Simulation summary

1. CoSi2(111) (bare, Si-Co-Si termination), surface Si atom (bonded to 3 Co and 3 Si, and to Ti of the adsorbate; level with the adsorbate-free surface's top heavy atom) beside intact adsorbed TiBr4, areal coverage of 0.91 per square nanometer: r2SCAN+rVV10 (remark: partly dissociated, with a bond stretched by over 18%; at best metastable, as a reacted form is lower) shortest bond length Si-Co 2.23 Å, longest bond length Si-Co 2.28 Å, shortest bond length Si-Si 2.60 Å, longest bond length Si-Si 2.61 Å, bond length Si-Ti (to the adsorbate) 3.04 Å